Calculated properties

When neutral antisite palladium on the silver sublattice in AgPdZr4 [P4/mmm] (24-atom simulation cell) is calculated with r²SCAN (remark: doubtful: the result may have an error that comes from the set-up or the analysis), the mean outward displacement of first-shell atoms from the defect site is -0.025 Å.
When CoRu3V4 [P4/mmm] is calculated with PBEsol+DMFT, the maximum dynamically screened moment of a d shell in the paramagnetic state is 0.862 μB and the largest instantaneous d-shell magnetic moment is 1.917 μB.
We ran SOGGA on O4TiV (010) [Imm2] (3.8 Å thick film) and found that its calculated bandgap is 0.00 eV.
We ran r2SCAN+D3(BJ) on a bismuth-for-selenium substitution (site 2 of 2) in niobium(IV) selenide (NbSe2) [P63/mmc] (1-in-32 replacement) (remark: doubtful: the cells may differ in a second way, such as a distortion that only some of them made, so their differences needn't come from the stated change) and found that its substitutional energy is 2.11 eV.
When Pt2Ta3V3 [R32] is calculated with GGA-PBEsol, the crystallographic density Dx is 14.73 g cm⁻³, the average nearest-neighbour interatomic distance is 2.549 Å, the lattice parameter a is 7.004 Å, the c-axis length is 8.644 Å, the average distance from V to its 14 nearest neighbors is 2.879 Å and the average distance from Ta to its 14 nearest neighbors is 2.892 Å.
We ran r²SCAN on Ir substituting for Pt in Sr6PtNi [P-31c] (1 in 4) and found that its lattice parameter a is 7.366 Å, its c-axis length is 14.20 Å, its ⟨d⟩ from the doped site to its 6 NNs is 2.950 Å and its ΔV/V (per-atom volumes) is -0.427 %.
When As4Ga4InSb [Cm] is calculated with PET-OMat-S (machine-learned potential) (remark: without LO-TO splitting), the maximum zone-center phonon frequency (no LO-TO splitting) is 243 cm⁻¹.
When neutral boron in an interstitial position in HfN6NbTi4 [Pm] (24-atom simulation cell) is calculated with r2SCAN+SOC, the D(E) averaged from about 0.4 eV below to about 0.4 eV above EF is 0.387 states/eV per atom.